First-principles data

- ZrWC$_2$ in No. 123: LDA (remark: without LO-TO splitting) highest phonon wavenumber at q = 0 (without LO–TO splitting) 716 cm^-1